* Sc2TeSe2 in Immm: r²SCAN with spin-orbit coupling r²SCAN bandgap E_g with SOC 0.76 eV
* SbSe in #164: r²SCAN with spin-orbit coupling r²SCAN bandgap E_g with SOC 0.00 eV
* FeNiAs6 in #12: r²SCAN with spin-orbit coupling r²SCAN bandgap E_g with SOC 0.00 eV
* Co3Ge4Si3 in #229: r²SCAN with spin-orbit coupling r²SCAN bandgap E_g with SOC 0.00 eV
* metacinnabar (mercury sulfide): r²SCAN with spin-orbit coupling r²SCAN bandgap E_g with SOC 0.04 eV